Calculated properties

ZrCd (space group P4/nmm, no. 129), r2SCAN structure by LAK + Boltzmann transport with a constant mean free path (remark: not checked against measurements) -> transverse orbital magnetoresistance Δρ/ρ (averaged over three axes, with field times mean free path at 100 T nm) 1.2 %, transverse orbital magnetoresistance Δρ/ρ (averaged over three axes, with field times mean free path at 1000 T nm) 45 %, longitudinal orbital magnetoresistance Δρ/ρ (averaged over three axes, with field times mean free path at 100 T nm) 0.69 %, longitudinal orbital magnetoresistance Δρ/ρ (averaged over three axes, with field times mean free path at 1000 T nm) 17 %
CaZnSi (space group P6_3/mmc, no. 194), r2SCAN structure by HSE06 + Boltzmann transport with a constant mean free path (remark: not checked against measurements; its Fermi surface is small, so slight doping could change this greatly) -> transverse orbital magnetoresistance Δρ/ρ (averaged over three axes, with field times mean free path at 100 T nm) 2.7 %, transverse orbital magnetoresistance Δρ/ρ (averaged over three axes, with field times mean free path at 1000 T nm) 170 %, longitudinal orbital magnetoresistance Δρ/ρ (averaged over three axes, with field times mean free path at 100 T nm) 0.20 %, longitudinal orbital magnetoresistance Δρ/ρ (averaged over three axes, with field times mean free path at 1000 T nm) 3.4 %